First-principles data

1. GeKSb (P63mc): PBEsol on HSE06 bands + spin-orbit coupling directionally averaged electron mobility at 300 K 2228 cm2/V·s, mobility of electrons within the basal plane at T = 300 K 2732 cm2/V·s, c-axis electron mobility at 300 K 1220 cm2/V·s, p-type carrier mobility at 300 K (orientational average) 217.0 cm2/V·s, mobility of holes parallel to the basal plane at T = 300 K 103.4 cm2/V·s, hole mobility μh along [001] at 300 K 444.1 cm2/V·s
2. CuPt4Ta3 (Pmmm), keeping the Ta3Ru4Cu lattice: DFT-HSE06 calculated Eg 0.00 eV
3. AsF3 (Pna21), at 3 GPa: r2SCAN+D3(BJ) distance from As to its farthest first-shell neighbor 1.759 angstrom, volume change -12.96 %
4. Pb3SnTe5Zn (R3m), keeping the Pb3CdSnTe5 lattice: PET-OMAD-S (machine-learned potential) (remark: without LO-TO splitting) ω_max(Γ) 128 cm-1